compound	system	functional	remark	Mg(film)–Al(electrode) contacts per unit interface area [per nm²]	d_min(Mg_film–Al_electrode) [Å]	average contact length d_avg from magnesium in the film to aluminum in the electrode [Å]
a shorted capacitor of wurtzite Zn0.67Mg0.33O (0001) between Al-ended RhAl(001) electrodes	8 cation planes thick, ordered alloy with zigzag chains of the rarer cation, CsCl-type RhAl strained to fit the film, single domain, at the interface that the polarization points toward	r²SCAN+rVV10	not checked against measurements; the electrode is strained by up to 5.8%; an interface reacted; the film reconstructed here	2.4	3.05	3.08
a shorted capacitor of wurtzite Zn0.67Mg0.33O (0001) between Al-ended RuAl(001) electrodes	8 cation planes thick, ordered alloy with zigzag chains of the rarer cation, CsCl-type RuAl strained to fit the film, abrupt single-domain model, at the interface that the polarization points away from	r²SCAN+rVV10	not checked against measurements; the electrode is strained by up to 5.9%	8.6	3.01	3.08